| Crystal | Space group | Case | Method | Remark | Result |
|---|---|---|---|---|---|
| gallium arsenide | F-43m, no. 216 | interstitial O at the As core of the 90° Shockley partial, Burgers vector 1/6⟨112⟩, line along ⟨110⟩, glide plane (111), core structure: glide set, with the double-period reconstruction, one defect per 16.0 Å of line | DFT-r2SCAN | not checked against measurements | charge transition level ε(0/-2) at the dislocation core, relative to the bulk VBM 0.49 eV; charge transition level ε(-2/-3) at the dislocation core, relative to the bulk VBM 0.73 eV |
| silicon carbide | F-43m, no. 216 | interstitial F at the perfect screw dislocation, Burgers vector 1/2⟨110⟩, line along ⟨110⟩, core structure: glide set, reconstructed with a double period, one defect per 12.3 Å of line | DFT-r2SCAN | not checked against measurements | charge transition level ε(+1/-1) in the bulk, relative to the VBM 0.71 eV |